DFT results

Compound	Symmetry	System	Functional	Remark	Result	experiment
tetragonal CuBi2O4	I4/mmm, #139	-	r²SCAN	-	cell parameter a 3.921 angstrom; unit-cell edge length c 12.48 angstrom; density 9.442 g/cm³; mean NN distance 2.174 angstrom; shortest interatomic distance 1.961 angstrom	CuBi2O4 (P4/ncc): density 8.56 g/cm³
monoclinic Ag2MgSiSSe3	Cm, #8	(010) slab, 12.2 Å thick	PBEsol	-	ionisation energy 5.75 eV	-
orthorhombic MoW5Ta	Fmm2, #42	-	BEEF-vdW	-	average DOS within approximately ±0.2 eV of the Fermi level 0.417 states/eV per atom	-
orthorhombic GaTi3C	Cmmm, #65	Ga_i× center, 30-atom cell, μi = μi(pure element)	SevenNet-0 (machine-learned potential)	-	defect formation energy 0.87 eV	-
CsCd2BO3Cl2	R32	-	PBEsol	-	density 3.411 g/cm³; mean NN distance 2.020 angstrom; cell parameter a 5.284 angstrom; unit-cell edge length c 29.45 angstrom; mean Cd–neighbor distance (3 nearest neighbors) 2.171 angstrom	-
trigonal TlPdLa	P31m, #157	Hg_Tl center, on 1 of 9 sublattice sites	r²SCAN	-	average DOS within approximately ±0.4 eV of the Fermi level 0.629 states/eV per atom	-
tetragonal Ir3Sc2Y	P4/mmm, #123	(110) slab, 9.2 Å thick	PBEsol	-	E_surf 1.84 J/m²	-
LaAg2Zn	R-3m	(11-20) surface, 4.6 Å film	PBEsol	-	WF 3.77 eV	-
tetragonal PdRh2MgB	P4/mmm, #123	B_Pd× center, supercell of 30 atoms	vdW-DF-cx	-	average DOS within approximately ±0.4 eV of the Fermi level 0.644 states/eV per atom	-
trigonal Ga3PdRh2Sc3	P31m, #157	Ga_Rh× center, 27-atom cell, μi = μi(pure element)	HSE06	doubtful: it includes the strain energy of another functional's geometry	defect formation energy 0.73 eV	-
tetragonal CuZrSc4	P4/mmm, #123	Sc_Zr× center, supercell of 24 atoms	r2SCAN+rVV10	-	average DOS within approximately ±0.4 eV of the Fermi level 1.257 states/eV per atom	-
monoclinic Sn3In8Sr3	C2/m, #12	-	SOGGA	-	average DOS within approximately ±0.4 eV of the Fermi level 0.400 states/eV per atom	-
Hf2PSe2	R-3m	sheet, 2 layers	r2SCAN+D3(BJ)	-	cleavage energy 0.44 J/m²	-
tetragonal RhRuZr4	P4/mmm, #123	(101) slab, 12.5 Å thick	r²SCAN	-	average DOS within approximately ±0.2 eV of the Fermi level 0.824 states/eV per atom	-
monoclinic InSc3Li4Te8	C2/m, #12	-	PET-OMAD-S (machine-learned potential)	-	bulk modulus K 43 GPa	-
tetragonal Al4GaP4As	I-4, #82	Si_P center, on 1 of 16 sublattice sites	r2SCAN+D3(BJ)-ATM+SOC	doubtful: it includes the strain energy of another functional's geometry	ΔE_sub 2.85 eV	-
Sc6P2Te3S	P-1	N substituting for P, 1 in 6	PBEsol	-	average DOS within approximately ±0.4 eV of the Fermi level 0.421 states/eV per atom	-
Ti3Nb13	Amm2	Ta substituting for Nb (site 3 of 7), 1 in 26	rev-vdW-DF2	doubtful: it includes the strain energy of another functional's geometry	ΔE_sub 0.04 eV	-
monoclinic Pt3Ti2S5Se5	Cm, #8	2D form, layer count 2	rVV10	-	calculated minimum direct band gap 0.266 eV	-
LaPdAgAl2	Cmme	Ga substituting for Al (5-fold site), 1 in 12	PBEsol	-	average DOS within approximately ±0.4 eV of the Fermi level 0.671 states/eV per atom	-
monoclinic AgBaF6	C2/m, #12	(010) slab, 3.8 Å thick	HSE06	-	WF 8.20 eV	-
cubic ZnO	F-43m, #216	Mn_Zn center, on 1 of 27 sublattice sites	SOGGA	-	calculated widest DOS gap near the Fermi level EF 0.408 eV; calculated HOMO-LUMO gap 0.000 eV	undoped ZnO (zinc blende, F-43m): band gap 3.27 eV
rhombohedral Hf2InCuO6	R3, #146	V_In× center, 40-atom cell, μi = μi(pure element)	r2SCAN+D3(BJ)	doubtful	defect formation energy 3.21 eV	-
orthorhombic ZnCu2GeS4	-	I_S center (site 1 of 3), on 1 of 16 sublattice sites	PBEsol	-	ΔE_sub 1.60 eV	-
Cs2AcBiTe4	P2/m	-	MACE-MPA-0 (machine-learned potential)	-	formation energy -1.08 eV atom⁻¹	-
monoclinic NbTl2CsTeSe3	Cm, #8	-	SOGGA11-X	doubtful: it includes the strain energy of another functional's geometry	CsTl2NbTe4–CsTl2NbSe4 mixing energy (I-42m endmembers as reference) -1.741 meV/atom	-
IrPt2	P-3m1	(10-10) surface, 21.5 Å film	PBEsol	-	average DOS within approximately ±0.2 eV of the Fermi level 1.467 states/eV per atom	-
monoclinic FePS	P21/c, #14	Si_P center, 12.5% Si-doped	PBEsol	-	total magnetic moment per cell 0.909 μ_B; max. atomic spin moment ms 0.211 μ_B	-
trigonal PbCoRuO6	P312, #149	-	PBEsol	-	average DOS within approximately ±0.4 eV of the Fermi level 0.556 states/eV per atom; spin polarisation near the Fermi level 12.31 %; max. atomic spin moment ms 0.538 μ_B	-
hexagonal Hg2NI	P63/mmc, #194	-	PBEsol	-	volume per atom 27.8 Å^3/atom	-
Cd5Zn2STe6	P1	Bi substituting for Te (site 6 of 6), 1 in 12	DD-RSH-CAM	doubtful	total magnetic moment per cell 1 μ_B	-
monoclinic Fe5Si	P2/m, #10	-	PBEsol	-	average DOS within approximately ±0.4 eV of the Fermi level 0.918 states/eV per atom; spin polarisation near the Fermi level 13.43 %; max. atomic spin moment ms 2.204 μ_B	-